First-principles data

## Cu2PbSn3 in Pn-3m
DFT (r2SCAN) results
bulk modulus: 69 GPa